First-principles data

## tantalum carbide Ta$_6$C$_5$ (C2/m), -1% biaxial strain in the (001) plane
hybrid DFT (HSE06) results
DOS near E$_F$ (about ±0.4 eV): 0.262 states/eV per atom
energy relative to the unstrained structure: 4.222 meV atom⁻¹
average in-plane stress (tensile positive): -5.847 GPa

## WMo3Se8 (P-6m2), +1.5% uniaxial strain along [11-20]
rVV10 results
remark: without LO-TO splitting
highest Γ-point phonon frequency: 329 cm⁻¹